compound, space group, case, theory, result
HfY3N4, Cmmm, start: PBEsol, G₀W₀@PBEsol, G0W0/PBEsol hot-electron lifetime at 2 eV 7.4 fs; PBEsol+G₀W₀ inelastic mean free path (IMFP) of 2 eV electrons 5.6 nm; hole lifetime at 2 eV (G0W0 on PBEsol) 26.8 fs; hot-hole inelastic scattering length at 2 eV by G0W0 starting from PBEsol 11.0 nm; PBEsol+G₀W₀ inelastic mean free path (IMFP) of 5 eV electrons 1.4 nm
HgMg2Se3, Cc, -, Boltzmann equation in r²SCAN+rVV10, mean relative phonon linewidth at 300 K (dispersion-corrected r2SCAN) 2.9 %; directionally averaged lattice thermal conductivity κL at 300 K from the r2SCAN phonon BTE 1.27 W/(m K)
In2AlAs3, I-4m2, -, r²SCAN+rVV10, "r2SCAN-BTE phonon thermal conductivity at 300 K, maximised over all directions 20.22 W/(m K); gain in phonon thermal conductivity at 300 K on removing isotope scattering (r2SCAN with a dispersion correction) 0.14 %"
2H-CdI2, P-3m1, -, G₀W₀@r²SCAN, G_0W_0 lifetime τe at E − E_CBM = 15 eV 0.74 fs